Computed values

r²SCAN molecular dynamics gives the recoil ejection of H from the surface of (100) face of Si₀.₅Ge₀.₅, 2×1 reconstructed and covered with one hydrogen per dimer atom, after gaining 1.6 HCl units per square nanometer (single trajectory, H bonded to 1 surface Ge atom and 0.49 Å lower than the highest atom, given 3.315 eV of kinetic energy along the outward normal, 1.22 nm² supercell, T = 0 K) a ΔPE at 2.26 fs of 1.04 eV, a ΔPE at 5.29 fs of 2.31 eV, a ΔPE at 9.86 fs of 2.83 eV and a ΔPE at 16.39 fs of 3.04 eV. r²SCAN molecular dynamics predicts that one impact of a neutral 50 eV Ar atom on α-cristobalite SiO₂(101) with 4.9 single silanols per nm², after adding 2.5 HF per nm² (0° incidence (along the normal), aimed 0.1 Å from the top Si atom, passing an F 0.4 Å above the top at 0.65 Å and an Si 1.1 Å below the top at 0.10 Å, slab temperature 0 K, depths from the uppermost host atom, positive into the slab) (remark: the total energy wasn't well conserved; one trajectory, not a mean) has a ΔPE at 0.8 fs of -0.01 eV, a ΔPE at 5 fs of 0.13 eV, a ΔPE at 9.2 fs of 1.80 eV, a ΔPE at 13.4 fs of 10.41 eV, a ΔPE at 16.1 fs of 14.98 eV and a ΔPE at 19.2 fs of 10.89 eV. r²SCAN molecular dynamics predicts that the recoil ejection of Hf(NH2) from the surface of aminated m-HfO₂(001) surface, with 3.8 nm⁻² bridging NH₂ and 3.8 nm⁻² bridging OH (collective outward surface-normal recoil of 14.65 eV on Hf(NH₂) with its co-shared ligands, 5 Hf-O and 1 N-Hf substrate bonds, Hf 2.15 Å below the highest atom, 1.06 nm² cell, 0 K, one trajectory) (remark: may be off, as the trajectory didn't conserve energy well) has a ΔPE at 176.8 fs of 10.74 eV, a ΔPE at 222.08 fs of 9.52 eV, a ΔPE at 273.07 fs of 10.91 eV, a ΔPE at 337.57 fs of 10.64 eV and a ΔPE at 406.41 fs of 10.89 eV. r²SCAN molecular dynamics predicts that one impact of a neutral 25 eV He atom on bare W(100) (incident along the normal, on a line that passes 1.45 Å from W at the top and 1.70 Å from W at the top, slab at 0 K, depths below the host's highest atom, negative above it) (remark: one trajectory, not a mean) has a ΔPE at 168.7 fs of 4.60 eV. r²SCAN molecular dynamics predicts that one impact of a neutral 75 eV Ar atom on bare Cu(111) (incident along the normal, aimed at a point 0.1 Å from the middle of the widest gap between the top atoms, on a line that passes 1.36 Å from Cu at the top and 1.47 Å from Cu at the top, slab at 0 K, depths below the host's highest atom, negative above it) (remark: one trajectory, not a mean) has a ΔPE at 345.6 fs of 20.19 eV and a ΔPE at 387.5 fs of 18.58 eV. r²SCAN molecular dynamics gives one impact of a neutral 25 eV Br atom on reconstructed β-Si₃N₄(0001) without any termination (θ = 0°, aim point 0.1 Å from the topmost Si, impact parameter 0.10 Å to an Si 0.6 Å below the top and 1.66 Å to an N at the top, T = 0 K, depth positive below the host's top atom, negative above) (remark: one trajectory, not a mean) a ΔPE at 1.2 fs of -0.21 eV, a ΔPE at 9.2 fs of -0.39 eV, a ΔPE at 17.2 fs of -0.58 eV, a ΔPE at 25.3 fs of 1.23 eV, a ΔPE at 32.4 fs of 9.63 eV and a ΔPE at 36.4 fs of 9.46 eV. r²SCAN molecular dynamics predicts that the recoil ejection of N from the surface of TiN(111), with a full layer of F in the places of the next N (single trajectory, N bonded to 6 Ti atoms of the slab and 2.45 Å lower than the highest atom, given 17.59 eV of kinetic energy along the outward normal, 0.93 nm² supercell, T = 0 K) has a ΔPE at 3.53 fs of 2.05 eV, a ΔPE at 7.41 fs of 5.13 eV, a ΔPE at 11.01 fs of 6.58 eV, a ΔPE at 15.86 fs of 8.16 eV, a ΔPE at 21.78 fs of 8.58 eV and a ΔPE at 27.89 fs of 9.36 eV. r²SCAN molecular dynamics gives one impact of a neutral 50 eV Ar atom on Si(100)-2×1 fully covered by Br-Si-Si-Br dimers (incident at 30° from the normal, on a line that passes 1.79 Å from Br 2.1 Å above the top and 1.40 Å from Si at the top, slab at 0 K, depths below the host's highest atom, negative above it) (remark: one trajectory, not a mean) a ΔPE at 0.8 fs of -0.01 eV, a ΔPE at 5 fs of 0.02 eV, a ΔPE at 9.2 fs of 0.34 eV, a ΔPE at 13.4 fs of 1.82 eV, a ΔPE at 17.7 fs of 5.10 eV and a ΔPE at 22.2 fs of 6.53 eV.